Ca₃NiPd (space group P2₁/m, #11), (001) surface, spin polarisation off / r²SCAN / specific surface energy: 0.7 J/m2
Ta₂Co₃Si (space group P6₃/mmc, #194), (20-23) surface / r²SCAN / specific surface energy: 2.9 J/m2
Ca₄Ti₄O₁₁ (space group P1, #1), (010) surface / r²SCAN / specific surface energy: 1.1 J/m2
α-PbO2-type titanium dioxide, (221) surface / r²SCAN+rVV10 / specific surface energy: 1.4 J/m2; vs expt.: TiO2 (rutile, P42/mnm): mean surface energy = 2.2 J/m² (calorimetry)
Hf₄O (space group Cmce, #64), (111) surface / r²SCAN+rVV10 / specific surface energy: 2.5 J/m2
Ti₃VO₈ (space group C222, #21), (111) surface / r²SCAN+U+rVV10 / specific surface energy: 0.9 J/m2
BaTi2O5 (space group C2), (001) surface / r²SCAN / specific surface energy: 0.8 J/m2
V₂Mo₁₃ (space group P-1, #2), (01-1) surface / r²SCAN / specific surface energy: 3.2 J/m2
barium gallate (space group Pmmn, #59), (010) surface / r²SCAN (remark: may be polar) / specific surface energy: 2.7 J/m2
MnFe₄Ga (space group P3m1, #156), (0001) surface / r²SCAN / specific surface energy: 2.1 J/m2
KCdGe (space group P2₁/c, #14), (10-1) surface / r²SCAN / specific surface energy: 0.4 J/m2
NbBrCl₄ (space group P-1, #2), (3-12) surface / r²SCAN+rVV10 / specific surface energy: 0.1 J/m2
Pt₂Cu₁₃ (space group P-1, #2), (113) surface / r²SCAN / specific surface energy: 1.6 J/m2
Fe₄CoGa₂ (space group R-3m, #166), (0001) surface, a different cut / r²SCAN / specific surface energy: 1.8 J/m2
Fe₄Pd (space group Fmmm, #69), (010) surface / r²SCAN / specific surface energy: 2.0 J/m2
InSbSe (space group P-3m1), (01-15) surface / r²SCAN / specific surface energy: 0.4 J/m2
Sr2ZnSi3 (space group Fmmm), (012) surface / r²SCAN / specific surface energy: 0.7 J/m2
Ti₃Cu₃O (space group Fd-3m, #227), (110) surface / r²SCAN / specific surface energy: 2.0 J/m2
PrNi₂P₂ (space group I4/mmm, #139), (102) surface, spin polarisation off / r²SCAN / specific surface energy: 1.1 J/m2
BaZnIn₃ (space group I4mm, #107), (100) surface / r²SCAN / specific surface energy: 0.7 J/m2
Zr₅GeSb₃ (space group P6₃/mcm, #193), (0001) surface / r²SCAN / specific surface energy: 1.4 J/m2
Zr₃AlO (space group Pm-3m, #221), (100) surface / r²SCAN+rVV10 / specific surface energy: 1.5 J/m2
Ag₈GaAl₂ (space group C2/m, #12), (51-1) surface / r²SCAN / specific surface energy: 0.9 J/m2
SrRu₃O₉ (space group P2₁/m, #11), (11-1) surface / r²SCAN / specific surface energy: 0.7 J/m2
Tl₉SmTe₆ (space group I4/m, #87), (001) surface / r²SCAN+rVV10 / specific surface energy: 0.3 J/m2
CaInBr₃ (space group Cmcm, #63), (010) surface / r²SCAN+rVV10 / specific surface energy: 0.2 J/m2
CaFe2O4-type calcium gallate, (100) surface / r²SCAN / specific surface energy: 1.3 J/m2
Ir3Si2 (space group P-3m1), (11-20) surface / LDA / specific surface energy: 2.6 J/m2
Ag₈Zn₃Sc₄VF₂₈ (space group P-1, #2), (110) surface / r²SCAN / specific surface energy: 0.4 J/m2
V₅SiC₂ (space group I4/mcm, #140), (103) surface / r²SCAN / specific surface energy: 3.2 J/m2
Rh8Zn5B4 (space group Cmmm), (310) surface / r²SCAN / specific surface energy: 1.9 J/m2
Fe₆AlSn (space group P4/mmm, #123), (101) surface / r²SCAN / specific surface energy: 1.9 J/m2